HSE06+BSE gives Zr3TiO8 [P-43m] (ε_biax = +0.8% in the (001) plane) an exciton binding energy (lowest direct state) of 0.587 eV, an excitation energy of the lowest-lying bright excitonic state of 4.549 eV and a real part of the complex refractive index at 589 nm with excitonic effects of 2.362.